Computed values

Formula & Symmetry & Case & Functional & Remark & Result \\
\hline
hydroxylated anatase TiO2(001), with 4.7 terminal OH per nm² & - & surface Ti atom (bonded to 4 O, and to O of the adsorbate; 1.5 Å below the adsorbate-free surface's top heavy atom) beside reacted butanal (turned into C4H9O2 (with OH from the slab, on Ti)), coverage 0.78 per nm² & r²SCAN on r²SCAN+rVV10 geometries & the real surface's full reconstruction is left out; other products may be lower & atoms-in-molecules (AIM) charge on Ti in the ground state 2.28 e; Ti Bader charge (core-hole state, incl. hole charge) 2.07 e \\
monoclinic HfO2 & P21/c & Ca on Hf's site next to interstitial Li, charge 0, spin 1/2, about C1 symmetry, nucleus: Hf with 7 O at 2.05 to 2.20 Å, 3.52 Å from the atom with the most spin & HSE06 & this charge is never the stable one; the isotropic part lacks core polarization & smallest-magnitude principal value of the ¹⁷⁷Hf hyperfine tensor -8.09 MHz; intermediate-magnitude principal value of the ¹⁷⁷Hf hyperfine tensor -8.99 MHz; largest-magnitude principal value of the ¹⁷⁷Hf hyperfine tensor -9.79 MHz \\
HZO (HfZrO$_{4}$) & Pc, No. 7 & Al–Ti defect pair ($\mathrm{Al_{Zr}}$–$\mathrm{Ti_{Hf}}$), polar orthorhombic phase, Hf and Zr in alternate (001) planes, charge -2, spin 1/2, about C1 symmetry, nucleus: Ti with 6 O at 2.02 to 2.20 Å, part of the defect and with the most spin & PBEsol on HSE06 geometries & - & net spin within the atom's Voronoi cell 0.791 electrons \\
bare Ir(111) & - & ordered monolayer of the alcohol C10H5F17O (R-OH → RO* + ½ H2, R = 1H,1H,2H,2H-perfluorodecyl), 3.14 molecules per nm², 2 per cell & r²SCAN+rVV10 on rev-vdW-DF2 geometries & not checked against measurements & work function Φ of the uncoated substrate 5.65 eV \\
(100) facet of AgCl & - & reaction Ag(CO)* + Cl* → Ag vacancy + AgCl(CO)(g) at a top Ag atom (originally bonded to 4 Cl), lateral cell area of 1.81 nm² & rev-vdW-DF2//r²SCAN+rVV10 & not checked against measurements; the whole slab distorted, so it may not be the real surface & energy change on desorption of the etch product 1.38 eV \\
low-cristobalite SiO$_{2}$(101) (single-silanol coverage: 4.9 nm⁻²) & - & band of the symmetric Mo-Cl stretch of Cl bonded to Mo (mixed with the skeletal bend at Mo bonded to two Cl and three O; torsion of OH bonded to Si; one mode per cell) at the reacting site after the step O-MoOCl3* + H2O → O-MoOCl2(OH)* + HCl (earlier: MoOCl4 binds at O-H and loses Cl as HCl), lateral cell size 1.6 nm² & PBEsol & such values missed their lab check in r2SCAN+rVV10; the product may have lower forms; less sure, as it couples to atoms that were held & harmonic vibrational frequency 357 cm⁻¹ \\
an O vacancy with added N near the interface of amorphous HfO2 on amorphous In3GaZn2O8 & - & 6.4 Å into the amorphous In3GaZn2O8 from interface 1 & HSE06 & one site in one model; a lower structure may be missing; the defect moves or rebonds away from this site; includes a wider rearrangement of the stack; its depth differs with its charge; not checked against measurements & passivation reaction energy referenced to N$_{2}$ molecules, with the Fermi level at mid-gap of amorphous In$_{3}$GaZn$_{2}$O$_{8}$ (negative = exothermic) 2.85 eV; energy change on passivation from NH$_{3}$, evolving 3/2 H$_{2}$, with the Fermi level at midgap of amorphous In$_{3}$GaZn$_{2}$O$_{8}$ (exothermic < 0) 3.96 eV \\
diamond-cubic Ge & Fd-3m & Ga on Ge's site next to S on Ge's site, at the measured lattice, charge +1, atom: S with 3 Ge at 2.48 to 2.49 Å and 1 Ga at 2.60 Å, part of the defect & r²SCAN ΔSCF & such values missed their lab check, which had only other elements; one k-point can split like atoms by about 0.3 eV; less sure, as charge may have moved towards the hole & S 2p core-level binding energy shift relative to substitutional S on the Ge site in charge state 0 0.83 eV; final-state contribution to the S 2p core-level shift relative to S on the Ge site in charge state 0 -0.07 eV \\
amorphous In-Ga-O with In:Ga = 1:5 & - & In atom (with a share of the trapped electrons; neighbours O at 2.09, 2.11, 2.25 and 2.33 Å; nearest metal Ga at 2.63 Å; 2.56 Å from the defect) at interstitial H (charge -1; as a hydroxyl; nearest metals Ga at 2.4 Å, In at 2.6 Å, Ga at 2.6 Å, Ga at 2.9 Å and In at 3.2 Å) & r2SCAN & not checked against measurements; a learned potential made the glass; metals trap two of the electrons, and in HSE06 such forms are almost never as stable as charge +1; includes a lasting rearrangement of the glass; without the cell's charged background, about 0.2 eV higher per unit of positive charge; with the core hole its sign may differ & initial-state ΔBE(In 1s) vs. the In mean in the defect-free film -0.07 eV; In 1s binding energy shift in the initial-state approximation, relative to the same atom without the defect -0.39 eV \\
reaction Pt(acac)2(g) + 19 O3(g) → Pt(s) + 6 CO2(g) + 4 CO(g) + 19 O2(g) + 7 H2O(g) & - & acac: acetylacetonate & CCSD(T) with measured sublimation enthalpies & - & reaction enthalpy at 298 K -70.03 eV \\
cubic BAs & F-43m & S on As's site, neutral, 1 unpaired electron, 1e20 defects/cm³ & r²SCAN + T-matrix and Boltzmann transport & this method missed its lab check; leaves out scattering by the defect's spin or reorientation & k$_{L}$ (T = 300 K, boundary scattering length 20 nm) 19.5 W/(m·K); k$_{L}$ (T = 300 K, boundary scattering length 100 nm) 53.3 W/(m·K); k$_{L}$ (T = 300 K, boundary scattering length 1000 nm) 105 W/(m·K) \\
ZnF2(110) & - & ligand transfer F* + AlCl(CH3)2 → CH3* + AlFCl(CH3), which hands CH3 to a top Zn atom (originally bonded to 5 F), 1.65 nm² cell & rev-vdW-DF2//r²SCAN+rVV10 & r2SCAN+rVV10 missed its lab check on barriers; a higher saddle may lie on the way; a more strongly bound state lies off this path & effective barrier including desorption, defined as the largest rise from any state to a later state 1.92 eV \\
Al$_{2}$O$_{3}$/As-terminated GaAs(001) & - & As dangling bond (backed by two Ga and one As) (charge -1; 0.7 Å into the GaAs from the interface; nearest its centre are As at 0.0 Å, As at 2.5 Å and Ga at 2.5 Å) in a stack & PBEsol on HSE06 geometries & atoms' shifts narrowly missed their lab check; one small model of the interface & Al 2p ΔBE due to the defect (initial state, single atom, r = 4.1 Å from the defect centre) -0.40 eV; Al 2p ΔBE due to the defect (initial state, single atom, r = 4.2 Å from the defect centre) -0.34 eV \\
additional O atom in a-W$_{64}$B$_{20}$N$_{16}$ & - & mean over sampled cells, zero-point vibrations neglected & RPBE on rescaled r²SCAN geometries & not checked against measurements; a most stable site has a host atom moved to another place, and a lower one may have been missed; a learned potential made the glass & ΔE$_{sol}$ per atom from triplet O$_{2}$(g) at the lowest-energy site -2.09 eV \\
rutile tin dioxide & - & Fe substitutional on Sn, lowest-energy configuration for each charge state & HSE06 & the supercell may bias an open shell's anisotropy; not checked against measurements & ΔE^f (q = -1, E$_{F}$ = E$_{v}$, hydrostatic, ΔV/V$_{0}$ = -1.5%) -41 meV; ΔE^f (q = -1, E$_{F}$ = E$_{v}$, hydrostatic, ΔV/V$_{0}$ = +1.5%) 35 meV; change in defect formation energy at -2% biaxial strain in the (001) plane for charge state -1, with the Fermi level at the VBM -33 meV; change in defect formation energy at +2% biaxial strain in the (001) plane for charge state -1, with the Fermi level at the VBM 8 meV; change in defect formation energy at -1% strain under uniaxial stress along [100], charge state -1, Fermi level at the VBM 0 meV; change in defect formation energy at +1% strain under uniaxial stress along [100], charge state -1, Fermi level at the VBM 4 meV \\
β-Si3N4 & P63/m & B on Si's site next to C on N's site, on the N site with 3 Si neighbours at a mean 1.73 Å, net spin 0 μB at charge 0 and 1 μB at charge -1 & DD-r²SCAN & such values missed their lab check & lattice relaxation energy in charge state 0, starting from the relaxed structure of charge state -1 0.83 eV; Huang–Rhys factor on the q = 0 potential energy surface, starting from the q = -1 structure 15; ħω_eff, charge state q = 0, along the 0/-1 configuration coordinate 47 meV; lattice relaxation energy in charge state -1, starting from the relaxed structure of charge state 0 3.52 eV; Huang–Rhys factor on the q = -1 potential energy surface, starting from the q = 0 structure 70; ħω_eff, charge state q = -1, along the 0/-1 configuration coordinate 49 meV \\
cubic titanium carbide (TiC) & Fm-3m, No. 225 & Bi substitutional on C & r2SCAN & - & Bader charge on Bi -0.35 e; local magnetic moment on Bi 0 μB; V$_{rel}$ 22.5 Å³; d$_{min}$(Bi-Ti) 2.47 angstrom; d$_{min}$(Bi-C) 3.09 angstrom \\
isolated Ni atom adsorbed at the B-type ledge of Cu(111) (triangular microfacet geometry) & - & - & RPBE & - & energy at the lower step edge relative to the terrace -0.697 eV \\
gas-phase reaction Pt(CH$_{2}$CHCH$_{2}$)$_{2}$ + HBr → Pt(CH$_{2}$CHCH$_{2}$)Br + CH$_{3}$CHCH$_{2}$ & - & - & ωB97M-V//ωB97X-D3(BJ) & - & κ$_{Eck}$ at 100 °C for the highest-lying TS 2.3; κ$_{Eck}$ at 200 °C for the highest-lying TS 1.6; κ$_{Eck}$ at 300 °C for the highest-lying TS 1.4; κ$_{Eck}$ at 400 °C for the highest-lying TS 1.3 \\
4H-silicon carbide & - & B–Mg defect pair ($\mathrm{B_{Si}}$–$\mathrm{Mg_{Si}}$), 4H polytype, charge state -2, S = 1/2, both on quasi-cubic Si sites, approximately C1 symmetry & r²SCAN on HSE06 geometries & - & summed spin population Σρ(B) -0.01 electrons; summed spin population Σρ(C) 0.91 electrons; summed spin population Σρ(Mg) 0.06 electrons; summed spin population Σρ(Si) 0.04 electrons \\
aluminum arsenide (AlAs) & - & Ag in an interstitial position, at the global minimum of its migration energy profile & PBEsol & a rival form or path lies close; not checked against measurements & relaxation volume for q = +1, E$_{F}$ at the VBM 13.0 Å³; relaxation volume in charge state +1 with the Fermi level at the conduction band minimum 9.3 Å³ \\
amorphous InGaZnO4 of low density (5.24 g/cm³) & - & O atom (neighbours Ga at 1.82 Å (which has 4 O), Zn at 1.98 Å (5 O), In at 2.08 Å (5 O)), defect-free, quenched sample 7, 1 eV broadening, energy scale calibrated to ZnO's measured peak & LAK with a full core hole on r²SCAN geometries & such values missed their lab check; a learned potential made the glass & photon energy at which the O K-edge absorption cross section first reaches 0.25 Mb 531.44 eV; E$_{centroid}$ (O K-edge XAS, 528–548 eV) 538.70 eV; E$_{peak}$ (O K-edge XAS, peak 1 of 3) 534.9 eV; hν at the 2nd of 3 O K-edge absorption maxima 537.3 eV; energy of the 3rd of 3 absorption maxima at the oxygen K edge 542.9 eV \\
α-PbO$_{2}$-type TiO$_{2}$ with 1 Pb and 2 Ta both substituting for Ti per 16 formula units & - & most favorable arrangement found, no external stress & r²SCAN+rVV10 & this method missed its lab check; the rutile cell can't hold a distortion that may lower it; the α-PbO2-type cell is partly reconstructed; these methods wrongly put other TiO2 phases below rutile; the α-PbO2-type cell's phonons weren't tested & energy relative to rutile -60.8 meV per formula unit \\
amorphous In-Zn-O with In:Zn = 1:1 & - & O atom (bonded to 3 In; 3.55 Å from the defect) at an O vacancy (charge +2; the missing O was bonded to 4 In; nearest metals In at 2.2 Å, In at 2.3 Å, In at 2.4 Å, In at 2.8 Å and Zn at 3.2 Å) & r2SCAN & such values missed their lab check; a learned potential made the glass & ¹⁷O quadrupole coupling constant (C_Q) 4.66 MHz; EFG asymmetry parameter η 0.33 \\
Os–Ir pair (neutral atoms, isolated) & - & lowest state identified, negative values mean the iridium end is negative & scalar-relativistic r²SCAN & - & dipole moment μ at an interatomic distance of 1.6 Å 0.11 D; dipole moment μ at an interatomic distance of 1.8 Å -0.32 D; dipole moment μ at an interatomic distance of 2 Å -0.67 D \\
a-In–Ga–Zn–O with cation ratio In:Ga:Zn = 10:1:1 & - & O atom (bonded to 4 In at 2.10 to 2.27 Å), pristine, quenched model 6 & r2SCAN & such values missed their lab check; a learned potential made the glass & ¹⁷O quadrupole coupling constant (C_Q) 2.20 MHz; EFG asymmetry parameter η 0.47 \\
H$_{2}$* dissociation to 2 H* on Al$_{3}$Sc(111) (Al/Sc termination, 4.3 N(CH$_{3}$)$_{2}$/nm² precoverage) & - & simulation cell of 1.16 nm² in the surface plane & optB88-vdW//rev-vdW-DF2 & not checked against measurements & ΔE of reaction with adsorbates at infinite separation -0.28 eV \\
rhodium at the coincidence interface joining Cu(111) to bcc Ta(110) & - & 1 solute per 0.78 nm², 14:10 surface unit cell match, twist angle 10.2°, Ta strain 3.1% and -2.7% & r2SCAN & not checked against measurements; an idealized interface, with no sites tried inside the Ta & minimum segregation energy over all sites, relative to a substitutional site in bulk Cu (negative if bound) -0.86 eV \\
amorphous In-Zn oxide (In:Zn = 1:2) & - & O atom (bonded to 2 In and 1 Zn at 2.02 to 2.18 Å), defect-free, quenched sample 5 & r2SCAN & such values missed their lab check; a learned potential made the glass & ¹⁷O quadrupole coupling constant (C_Q) 1.86 MHz; EFG asymmetry parameter η 0.83 \\
aluminum nitride (AlN) & - & Na substitutional on Al, charge 0, spin 1, about Cs symmetry, nucleus: Na with 4 N at 2.15 to 2.21 Å, part of the defect, 2.21 Å from the atom with the most spin & r²SCAN on HSE06 geometries & - & sodium-23 electric quadrupole coupling constant eQV_zz/h -5.10 MHz; net spin within the atom's Voronoi cell 0.053 electrons \\
hexagonal hafnium (Hf) & P6$_{3}$/mmc, No. 194 & Cl bound to a monovacancy & RPBE on rescaled r²SCAN geometries & not checked against measurements & log₁₀ c$_{v}$ for 50% Cl trapping at 100 °C (c$_{v}$ in vacancies per host atom) -16.8; log₁₀ c$_{v}$ for 50% Cl trapping at 400 °C (c$_{v}$ in vacancies per host atom) -9.8; log₁₀ c$_{v}$ for 50% Cl trapping at 800 °C (c$_{v}$ in vacancies per host atom) -6.6 \\
cubic yttria & - & Fe substitutional on Y, charge -2, spin 3/2, on the Y site with 6 O at a mean 2.28 Å, about C1 symmetry, nucleus: O with 4 Y at 2.23 to 2.29 Å, 3.57 Å from the atom with the most spin & DD-PBE0 on HSE06 geometries & - & ¹⁷O Fermi contact term 2.70 MHz; axial component of the ¹⁷O hyperfine tensor, (A∥ − A$_{iso}$)/2 0.33 MHz; oxygen-17 quadrupole coupling constant (QCC) -0.76 MHz; net spin within the atom's Voronoi cell -0.027 electrons \\